Relaxed structures from a DFT study of Al(CH3CH(CH2)CH3)3Cl adsorbed on Al/Cu-terminated θ-CuAl2(101)

They can include metastable forms and reference structures, such as a clean host or a free molecule. Learned potentials proposed many of the starting structures, and made any amorphous part.

A slab (Al65C12ClCu32H27), relaxed in rev-vdW-DF2 with the first 40 atoms held:
137
Lattice="14.366 0 0 -5.9777 13.0633 0 0 0 27.5" pbc="T T F"
Al 4.841 0.175 6
Al 9.481 1.808 6
Al -0.245 3.441 6
Al 4.395 5.074 6
Al 9.035 6.707 6
Al -0.691 8.339 6
Al 3.949 9.972 6
Al 8.589 11.605 6
Cu 0.677 1.055 6.348
Cu 5.317 2.688 6.348
Cu 9.958 4.321 6.348
Cu 0.232 5.954 6.348
Cu 4.872 7.587 6.348
Cu 9.512 9.22 6.348
Cu -0.214 10.852 6.348
Cu 4.426 12.485 6.348
Al 12.49 0.901 6.696
Al 2.764 2.534 6.696
Al 7.404 4.167 6.696
Al -2.322 5.8 6.696
Al 2.318 7.433 6.696
Al 6.958 9.066 6.696
Al -2.768 10.699 6.696
Al 1.872 12.332 6.696
Al 7.045 1.556 7.896
Al 11.685 3.189 7.896
Al 1.959 4.822 7.896
Al 6.599 6.455 7.896
Al -3.127 8.088 7.896
Al 1.513 9.721 7.896
Al 6.153 11.353 7.896
Al -3.573 12.986 7.896
Cu 4.492 1.402 8.244
Cu 9.132 3.035 8.244
Cu -0.594 4.668 8.244
Cu 4.046 6.301 8.244
Cu 8.686 7.934 8.244
Cu -1.04 9.567 8.244
Cu 3.6 11.2 8.244
Cu 8.24 12.833 8.244
Al 10.034 0.645 8.591
Al 0.308 2.272 8.592
Al 4.947 3.912 8.58
Al 9.587 5.543 8.593
Al -0.155 7.188 8.59
Al 4.491 8.805 8.587
Al 9.14 10.434 8.602
Al -0.56 12.087 8.584
Al -2.338 5.735 9.75
Al 6.924 9.015 9.744
Al -2.778 10.705 9.686
Al 12.471 0.846 9.767
Al 2.749 2.493 9.763
Al 7.378 4.11 9.755
Al 2.293 7.387 9.757
Al 1.859 12.284 9.772
Cu 3.645 0.113 10.138
Cu -1.45 3.35 10.143
Cu 3.189 4.998 10.145
Cu 7.38 11.527 10.143
Cu 8.274 1.726 10.153
Cu 7.828 6.629 10.158
Cu -1.907 8.288 10.21
Cu 2.74 9.894 10.155
Al 5.723 1.528 10.516
Al 10.374 3.128 10.499
Al 0.642 4.77 10.51
Al 5.268 6.442 10.515
Al 9.915 8.049 10.52
Al 0.181 9.714 10.525
Al 4.827 11.317 10.509
Al -4.898 12.991 10.493
Al 9.514 5.435 11.621
Al -0.157 7.105 11.578
Al 9.079 10.404 11.628
Al 9.958 0.569 11.664
Al 0.235 2.225 11.679
Al 4.873 3.85 11.657
Al 4.449 8.746 11.674
Al -0.682 12.017 11.696
Cu 7.423 0.351 12.044
Cu 12.078 1.947 12.041
Cu 2.349 3.623 12.038
Cu 6.974 5.243 12.014
Cu -2.729 6.792 12.005
Cu 1.916 8.517 12.04
Cu 6.544 10.14 12.018
Cu -3.209 11.839 12
Al -2.728 9.512 12.261
Al 2.789 1.247 12.358
Al 7.407 2.861 12.36
Al 12.042 4.417 12.359
Al 2.346 6.128 12.352
Al 7.024 7.769 12.359
Al 1.868 11.024 12.359
Al 6.515 12.628 12.36
H 8.803 7.022 14.217
Cl -2.515 8.35 14.223
H 8.516 8.786 14.23
H 6.383 7.425 14.623
H -4.937 10.941 14.746
C 8.51 7.876 14.867
H 9.48 5.064 15.026
H 10.456 3.579 15.095
H -2.464 5.631 15.132
H -2.389 10.925 15.28
H -5.006 12.61 15.346
H 6.542 9.758 15.435
C 7.105 7.652 15.455
C 10.169 4.484 15.658
C -5.076 11.554 15.655
H 7.349 5.515 15.845
H -2.522 12.583 15.902
H 8.269 11.375 16.027
C 11.399 5.299 16.065
Al 10.098 8.122 16.094
C 6.559 8.906 16.134
H 12.689 3.532 16.201
C -2.616 11.52 16.179
C 7.043 6.431 16.373
H 5.533 8.74 16.497
H 9.609 4.157 16.55
C -4.019 11.212 16.708
C -1.972 4.402 16.811
H 6.022 6.279 16.755
C 11.026 6.547 16.887
H -1.847 11.295 16.933
H 7.181 9.193 16.997
H -1.06 4.957 17.076
H 7.713 6.554 17.241
C -4.136 9.761 17.221
H -2.413 6.973 17.32
H -4.191 11.891 17.566
H 11.947 4.024 17.745
H 10.435 6.221 17.769
H 9.312 9.688 17.843
H -3.308 9.574 17.932

A slab (Al65C12ClCu32H27), relaxed in rev-vdW-DF2 with the first 40 atoms held:
137
Lattice="14.366 0 0 -5.9777 13.0633 0 0 0 27.5" pbc="T T F"
Al 4.841 0.175 6
Al 9.481 1.808 6
Al -0.245 3.441 6
Al 4.395 5.074 6
Al 9.035 6.707 6
Al -0.691 8.339 6
Al 3.949 9.972 6
Al 8.589 11.605 6
Cu 0.677 1.055 6.348
Cu 5.317 2.688 6.348
Cu 9.958 4.321 6.348
Cu 0.232 5.954 6.348
Cu 4.872 7.587 6.348
Cu 9.512 9.22 6.348
Cu -0.214 10.852 6.348
Cu 4.426 12.485 6.348
Al 12.49 0.901 6.696
Al 2.764 2.534 6.696
Al 7.404 4.167 6.696
Al -2.322 5.8 6.696
Al 2.318 7.433 6.696
Al 6.958 9.066 6.696
Al -2.768 10.699 6.696
Al 1.872 12.332 6.696
Al 7.045 1.556 7.896
Al 11.685 3.189 7.896
Al 1.959 4.822 7.896
Al 6.599 6.455 7.896
Al -3.127 8.088 7.896
Al 1.513 9.721 7.896
Al 6.153 11.353 7.896
Al -3.573 12.986 7.896
Cu 4.492 1.402 8.244
Cu 9.132 3.035 8.244
Cu -0.594 4.668 8.244
Cu 4.046 6.301 8.244
Cu 8.686 7.934 8.244
Cu -1.04 9.567 8.244
Cu 3.6 11.2 8.244
Cu 8.24 12.833 8.244
Al 10.011 0.645 8.576
Al 0.285 2.286 8.584
Al 4.932 3.918 8.592
Al 9.597 5.527 8.624
Al -0.137 7.174 8.588
Al 4.516 8.822 8.581
Al 9.136 10.436 8.593
Al -0.583 12.072 8.586
Al 12.46 0.821 9.704
Al 2.739 2.471 9.729
Al -2.325 5.782 9.747
Al 2.303 7.436 9.696
Al 7.373 4.115 9.762
Al 6.942 9.01 9.768
Al -2.787 10.659 9.761
Al 1.852 12.282 9.767
Cu 3.636 0.09 10.142
Cu 8.266 1.731 10.149
Cu 7.83 6.623 10.149
Cu -1.9 8.291 10.118
Cu 2.747 9.9 10.148
Cu 7.378 11.513 10.146
Cu -1.468 3.387 10.198
Cu 3.171 5.019 10.204
Al 5.719 1.516 10.509
Al 10.346 3.167 10.544
Al 0.61 4.802 10.514
Al 5.277 6.435 10.514
Al 9.902 8.097 10.485
Al 0.192 9.723 10.495
Al 4.836 11.291 10.506
Al -4.881 12.9 10.49
Al 0.253 2.15 11.545
Al 9.94 0.539 11.625
Al 4.908 3.845 11.609
Al -0.239 7.165 11.639
Al 9.549 5.509 11.66
Al 4.408 8.729 11.683
Al 9.057 10.382 11.684
Al -0.662 12.017 11.666
Cu 12.059 1.891 11.926
Cu 7.421 0.35 12.039
Cu 2.342 3.548 11.986
Cu 7.006 5.245 12.039
Cu -2.772 6.944 11.971
Cu 1.875 8.556 12.023
Cu 6.532 10.122 12.044
Cu -3.184 11.76 12.041
Al 2.748 1.172 12.336
Al 12.176 4.598 12.34
Al 2.285 6.208 12.271
Al 7.4 2.851 12.353
Al 6.96 7.741 12.353
Al -2.756 9.389 12.357
Al 1.883 11.035 12.366
Al 6.503 12.604 12.353
H -0.759 3.501 14.052
H 10.421 3.003 14.251
C -1.444 4.347 14.263
H -0.924 5.326 14.324
Cl 2.161 4.945 14.489
H 10.42 5.545 14.77
H 11.682 1.962 14.958
H 0.148 1.753 15.107
C 11.061 2.853 15.139
H 2.619 2.045 15.27
C 11.914 4.094 15.403
H -4.35 12.822 15.357
C 11.05 5.332 15.649
Al 0.388 4.212 15.785
H -2.703 6.226 15.839
C 0.596 2.255 15.987
H 10.4 2.644 15.995
C 2.04 1.746 16.166
C 2.078 0.218 16.252
H -2.866 12.908 16.336
H 12.45 3.889 16.36
H 10.386 5.178 16.513
H -0.17 6.59 16.458
H -0.011 1.922 16.852
C 0.165 5.713 17.045
H -4.462 12.928 17.132
H 2.764 3.476 17.31
C 2.716 2.376 17.386
H 1.2 5.969 17.352
H 3.748 2.012 17.502
H -1.731 5.331 18.022
H 2.166 2.129 18.309
C -0.694 5.574 18.315
H -1.132 7.711 18.463
H -0.217 3.468 18.711
C -0.74 6.896 19.09
C -0.187 4.446 19.217
H 0.272 7.184 19.419
H 0.858 4.631 19.517
H -1.377 6.817 19.984
H -0.79 4.366 20.134

A slab (Al65C12ClCu32H27), relaxed in rev-vdW-DF2 with the first 40 atoms held:
137
Lattice="14.366 0 0 -5.9777 13.0633 0 0 0 27.5" pbc="T T F"
Al 4.841 0.175 6
Al 9.481 1.808 6
Al -0.245 3.441 6
Al 4.395 5.074 6
Al 9.035 6.707 6
Al -0.691 8.339 6
Al 3.949 9.972 6
Al 8.589 11.605 6
Cu 0.677 1.055 6.348
Cu 5.317 2.688 6.348
Cu 9.958 4.321 6.348
Cu 0.232 5.954 6.348
Cu 4.872 7.587 6.348
Cu 9.512 9.22 6.348
Cu -0.214 10.852 6.348
Cu 4.426 12.485 6.348
Al 12.49 0.901 6.696
Al 2.764 2.534 6.696
Al 7.404 4.167 6.696
Al -2.322 5.8 6.696
Al 2.318 7.433 6.696
Al 6.958 9.066 6.696
Al -2.768 10.699 6.696
Al 1.872 12.332 6.696
Al 7.045 1.556 7.896
Al 11.685 3.189 7.896
Al 1.959 4.822 7.896
Al 6.599 6.455 7.896
Al -3.127 8.088 7.896
Al 1.513 9.721 7.896
Al 6.153 11.353 7.896
Al -3.573 12.986 7.896
Cu 4.492 1.402 8.244
Cu 9.132 3.035 8.244
Cu -0.594 4.668 8.244
Cu 4.046 6.301 8.244
Cu 8.686 7.934 8.244
Cu -1.04 9.567 8.244
Cu 3.6 11.2 8.244
Cu 8.24 12.833 8.244
Al 10.053 0.654 8.583
Al 0.31 2.282 8.587
Al 4.944 3.904 8.594
Al 9.593 5.544 8.583
Al -0.14 7.177 8.591
Al 4.478 8.819 8.591
Al 9.146 10.442 8.586
Al -0.589 12.066 8.605
Al 12.476 0.867 9.744
Al 6.932 9.019 9.744
Al 1.857 12.338 9.682
Al 2.744 2.477 9.768
Al 7.388 4.128 9.758
Al -2.343 5.745 9.766
Al 2.297 7.363 9.762
Al -2.796 10.639 9.77
Cu 3.633 0.092 10.148
Cu 8.287 1.746 10.139
Cu 3.187 4.984 10.149
Cu 7.831 6.631 10.145
Cu 7.383 11.527 10.146
Cu -1.45 3.361 10.153
Cu -1.902 8.257 10.153
Cu 2.728 9.92 10.209
Al 5.72 1.553 10.495
Al 10.364 3.165 10.511
Al 0.645 4.763 10.499
Al 5.279 6.403 10.513
Al 9.912 8.064 10.515
Al 0.185 9.682 10.514
Al 4.819 11.353 10.522
Al -4.893 12.952 10.51
Al -0.218 7.074 11.626
Al 4.481 8.742 11.574
Al -0.649 12.034 11.648
Al 9.948 0.582 11.692
Al 0.226 2.197 11.669
Al 4.875 3.853 11.677
Al 9.511 5.479 11.663
Al 9.076 10.384 11.667
Cu 7.414 0.408 12
Cu 12.059 1.989 12.036
Cu 2.346 3.576 12.042
Cu 6.986 5.259 12.036
Cu -2.749 6.875 12.037
Cu 1.919 8.422 12.015
Cu 6.556 10.149 12.018
Cu -3.18 11.771 12.039
Al 7.437 2.887 12.345
Al 6.982 7.763 12.348
Al 1.917 11.144 12.254
Al 6.557 12.683 12.323
Al 2.771 1.2 12.362
Al 12.042 4.486 12.365
Al 2.287 6.04 12.378
Al -2.767 9.381 12.365
Cl 1.729 9.949 14.182
H 4.767 10.898 14.199
H 4.104 12.513 14.499
H 1.484 12.912 14.718
H 4.19 8.314 14.772
H 6.525 12.592 14.758
C 4.586 11.646 15.002
H 5.446 1.231 15.079
H 6.938 10.185 15.205
H 4.731 6.706 15.313
H 7.762 2.212 15.364
H -0.847 12.59 15.502
C 4.599 7.753 15.632
C 5.94 12.087 15.576
H 1.789 7.74 15.715
C 7.213 0.133 15.767
C 5.709 0.422 15.784
H 5.594 8.167 15.854
H 9.089 1.227 16.026
C 6.799 10.907 16.027
C 8.005 1.404 16.075
H 2.428 6.161 16.222
Al 3.155 10.883 16.191
H 11.243 0.964 16.321
H 7.794 11.246 16.354
C 2.307 7.212 16.53
C 11.775 0.071 16.681
C 1.627 12.046 16.716
H 5.383 0.729 16.791
C 3.663 7.853 16.841
H 0.775 11.347 16.824
H 6.33 10.372 16.867
H 12.759 0.39 17.057
H 7.77 1.769 17.089
H 1.649 7.231 17.412
C 3.508 9.3 17.355
H 5.23 12.728 17.537
H 4.12 7.248 17.649
H 1.787 12.45 17.735
H 4.447 9.584 17.876
H 2.737 9.311 18.148

A slab (Al65C12ClCu32H27), relaxed in rev-vdW-DF2 with the first 40 atoms held:
137
Lattice="14.366 0 0 -5.9777 13.0633 0 0 0 27.5" pbc="T T F"
Al 4.841 0.175 6
Al 9.481 1.808 6
Al -0.245 3.441 6
Al 4.395 5.074 6
Al 9.035 6.707 6
Al -0.691 8.339 6
Al 3.949 9.972 6
Al 8.589 11.605 6
Cu 0.677 1.055 6.348
Cu 5.317 2.688 6.348
Cu 9.958 4.321 6.348
Cu 0.232 5.954 6.348
Cu 4.872 7.587 6.348
Cu 9.512 9.22 6.348
Cu -0.214 10.852 6.348
Cu 4.426 12.485 6.348
Al 12.49 0.901 6.696
Al 2.764 2.534 6.696
Al 7.404 4.167 6.696
Al -2.322 5.8 6.696
Al 2.318 7.433 6.696
Al 6.958 9.066 6.696
Al -2.768 10.699 6.696
Al 1.872 12.332 6.696
Al 7.045 1.556 7.896
Al 11.685 3.189 7.896
Al 1.959 4.822 7.896
Al 6.599 6.455 7.896
Al -3.127 8.088 7.896
Al 1.513 9.721 7.896
Al 6.153 11.353 7.896
Al -3.573 12.986 7.896
Cu 4.492 1.402 8.244
Cu 9.132 3.035 8.244
Cu -0.594 4.668 8.244
Cu 4.046 6.301 8.244
Cu 8.686 7.934 8.244
Cu -1.04 9.567 8.244
Cu 3.6 11.2 8.244
Cu 8.24 12.833 8.244
Al 10.033 0.645 8.591
Al 0.302 2.273 8.593
Al 4.948 3.911 8.581
Al 9.582 5.544 8.592
Al -0.155 7.187 8.589
Al 4.492 8.809 8.582
Al 9.138 10.432 8.611
Al -0.561 12.086 8.583
Al -2.341 5.732 9.743
Al 6.922 9.017 9.745
Al -2.778 10.706 9.684
Al 12.47 0.847 9.767
Al 2.745 2.497 9.755
Al 7.379 4.111 9.758
Al 2.293 7.389 9.756
Al 1.859 12.286 9.771
Cu 3.644 0.118 10.131
Cu -1.455 3.355 10.149
Cu 3.187 4.998 10.145
Cu 8.274 1.729 10.155
Cu 7.829 6.628 10.162
Cu -1.907 8.29 10.203
Cu 2.739 9.896 10.152
Cu 7.384 11.526 10.15
Al 5.724 1.53 10.512
Al 10.367 3.143 10.505
Al 0.638 4.772 10.508
Al 5.264 6.434 10.509
Al 9.912 8.058 10.536
Al 0.18 9.715 10.522
Al 4.829 11.32 10.51
Al -4.901 12.991 10.495
Al 9.504 5.452 11.649
Al -0.159 7.108 11.579
Al 9.958 0.571 11.662
Al 0.232 2.226 11.679
Al 4.864 3.842 11.659
Al 4.438 8.749 11.662
Al 9.085 10.405 11.664
Al -0.683 12.02 11.69
Cu 7.422 0.35 12.042
Cu 12.072 1.953 12.04
Cu 2.342 3.627 12.036
Cu 6.958 5.237 12.023
Cu -2.72 6.796 11.986
Cu 1.912 8.518 12.037
Cu 6.542 10.146 12.028
Cu -3.209 11.848 11.991
Al 2.798 1.257 12.345
Al 6.98 7.767 12.316
Al -2.675 9.529 12.259
Al 7.404 2.856 12.362
Al 12.025 4.423 12.377
Al 2.337 6.128 12.353
Al 1.866 11.024 12.359
Al 6.52 12.638 12.361
H 8.685 7.764 14.002
Cl -2.315 8.539 14.258
H 9.749 6.409 14.424
H 9.369 10.527 14.493
H 7.296 5.875 14.695
C 9.045 7.144 14.866
H -5.157 13.04 14.852
H -2.822 11.881 14.958
C 7.858 6.407 15.499
H 6.534 8.152 15.457
C 9.307 10.343 15.591
H -2.612 5.997 15.803
H 8.217 10.269 15.787
Al 10.063 8.529 15.905
C -5.263 12.848 15.935
H 9.004 4.615 15.991
C -3 11.758 16.042
C 6.877 7.376 16.162
H 8.028 12.745 16.15
C -4.496 11.575 16.316
H -2.411 10.89 16.378
H 1.089 0.671 16.472
C 8.328 5.333 16.481
H 5.989 6.849 16.545
H -2.603 12.653 16.547
H -1.241 5.36 16.741
C -2.187 5.92 16.817
H -1.265 7.856 16.811
H 7.473 4.773 16.892
H 7.35 7.893 17.016
H 8.875 5.782 17.325
H 11.481 5.318 17.423
H -4.622 11.421 17.406
C -1.968 7.295 17.456
C -3.278 8.102 17.556
H -3.071 9.057 18.074
H 10.396 7.556 18.231
H -0.344 6.593 18.749
C -1.3 7.135 18.826
H -1.102 8.114 19.288
H -1.955 6.569 19.509
